Calculations on siderite (FeCO3) (space group R-3c) (on the lattice of MnCO3) with r²SCAN+rVV10 yield a net magnetic moment μ of 0.00 Bohr magnetons per atom.
Calculations on Sn2NiCo (space group Pmm2, #25) with GGA-PBE yield a net magnetic moment μ of 0.11 Bohr magnetons per atom.
With PBE+U, we obtain for CoMnAg2O3 (space group P2_12_12_1, #19) a net magnetic moment μ of 0.29 Bohr magnetons per atom.
Calculations on CuNi (space group P-6m2, #187) with BLYP (remark: doubtful) yield a net magnetic moment μ of 0.07 Bohr magnetons per atom.
Calculations on Ni2CoFe (space group R3m, #160) with rSCAN yield a net magnetic moment μ of 1.55 Bohr magnetons per atom.
Calculations on TiNaNBr (space group R3m, #160) (ε_biax = +1% in the (11-20) plane) with GGA-PBEsol yield a net magnetic moment μ of 0.23 Bohr magnetons per atom.
Calculations on Bi3Eu (space group P4/mmm, #123) (+1.5% biaxial strain parallel to (001), zero out-of-plane strain) with WC yield a net magnetic moment μ of 0.00 Bohr magnetons per atom.
Calculations on Co6WTa (space group P-6m2, #187) (FM ordering) with MS2 yield a net magnetic moment μ of 0.36 Bohr magnetons per atom.
Calculations on L10 AlMn with RPBE yield a net magnetic moment μ of 1.20 Bohr magnetons per atom.
Calculations on W2MoReS8 (space group P-6m2) (+4.5% shear strain between [1-100] and [0001]) with r²SCAN yield a net magnetic moment μ of 0.07 Bohr magnetons per atom.
With GGA-PBE, we obtain for Co20Mn3C6 (space group Fm-3m, #225) a net magnetic moment μ of 0.94 Bohr magnetons per atom.
With GGA-PBEsol, we obtain for MnP-type FeP (space group Pnma) (-2% biaxial strain in the (001) plane) (remark: not the ground state) a net magnetic moment μ of 0.16 Bohr magnetons per atom.